PBE predicts that rhombohedral Ni4Pd(10-11) [R-3m] (8.9 Å film) has a mean distance to the nearest neighbour of 2.442 Å, a distance between the film's outermost nuclei of 7.847 Å and a shortest distance between two atoms of 2.388 Å.
MACE-MPA-0+D3(BJ) (machine-learned potential) gives trigonal BaO9Sr2Ti2Zr [P-3m1] (remark: doubtful: the cell and its end members may not have kept one structure) an energy of mixing from Ba3ZrTi2O9 and Sr3ZrTi2O9 in the P-3m1 structure of 5.122 meV/atom.
r²SCAN gives the (111) surface of Ag [Fm-3m] (4.7 Å film) a work function of 4.43 eV. When the (111) surface of Ag (Fm-3m) is measured, the work function is 4.5 eV (single crystal, (111) face, 298 K, UPS secondary electron cutoff).
PBE0@PBE predicts that orthorhombic Al3As2Sb [Cmc2_1] has a computed band gap of 2.72 eV.